compound, symmetry, case, functional, remark, result
r-BN, -, +1% uniaxial strain along [11-20], r²SCAN+rVV10, -, elastic strain energy 2.302 meV atom⁻¹; uniaxial stress (tension positive) 8.681 GPa
Hf3ZrN2S2, "P3m1, no. 156", -, MACE-MPA-0 (machine-learned potential), -, ΔH_f -1.59 eV per atom
LiLuS2, "R-3m, no. 166", -, vdW-DF2, -, atomic volume 20.8 Å³ per atom
CoPdGe4, "R-3m, no. 166", -3% biaxial strain in the (0001) plane, PET-OMat-S (machine-learned potential), without LO-TO splitting, highest-frequency Γ mode without LO–TO splitting 260 cm-1
BaZrAsPO8, "Cm, no. 8", -, DSH, -, theoretical minimum vertical band gap 8.251 eV
Cd4Zn2Se5Te, "P3m1, no. 156", at 0.5 GPa, Stillinger-Weber (force field), -, atomic volume 26.6 Å³ per atom
MgCdSi2As4, I-4, "+2.4% uniaxial strain along [110], other dimensions held", DFT-PBEsol, without LO-TO splitting, highest-frequency Γ mode without LO–TO splitting 378 cm-1
SrInO6I, P312, on the lattice of RaInO6I, r²SCAN+D3(BJ)-ATM, -, static relative permittivity 13.5
Ga4PAs2Sb, "P-4m2, no. 115", -, DFT-PBEsol, -, electron effective mass m* 0.03 m0
V5WC3, "P3m1, no. 156", -, MACE-MPA-0 (machine-learned potential), -, Hill shear modulus 92.17 GPa; Young's modulus E in the Hill approximation 246.5 GPa; elastic stiffness constant C11 407.7 GPa; elastic stiffness constant C12 164.3 GPa; elastic stiffness constant C13 176.4 GPa; elastic stiffness constant C33 418.5 GPa
InAlPBi, "P-4m2, no. 115", -, DFT-PBEsol, -, compression modulus 53 GPa
BaZn2As2, "P4/mmm, no. 123", -, DFT (r2SCAN), doubtful, "near-Fermi-level density of states (DOS, window half-width ≈ 0.2 eV) 0.245 states/eV per atom"